First-principles data

Formula, Symmetry, Functional, Magnetic moment per atom [Bohr magnetons per atom], experiment
trigonal Mn₃FeTe₆, "P3̄1c, No. 163", r2SCAN, 0.7, -
C13H2, P-1, r2SCAN+rVV10, 0.0, -
cubic CrTa₃N₆, "Ia3̄, No. 206", r2SCAN, 0.0, -
trigonal YMnNi₂As₂, "P3̄m1, No. 164", r2SCAN, 0.0, -
ScPtAl, I4mm, r2SCAN, 0.0, -
orthorhombic Ni₂GaAs, "Pmn2₁, No. 31", r2SCAN+rVV10, 0.0, -
rhombohedral Fe₂GaMoO₆, "R3, No. 146", r2SCAN+U, 0.3, -
hexagonal Mn₂Ga, "P6₃/mmc, No. 194", r2SCAN, 0.0, "Mn2Ga (D022, I4/mmm): saturation moment per atom 0.47 μB"
AlMo4N5, Cmcm, r2SCAN, 0.0, -
orthorhombic Fe₂OF₄, "Pmma, No. 51", r2SCAN+U, 0.0, -
monoclinic K₁₂BiInSn₄O₁₈, "Cm, No. 8", r2SCAN+rVV10, 0.0, -
tetragonal Ru₃Ge, "I4̄, No. 82", r2SCAN, 0.0, -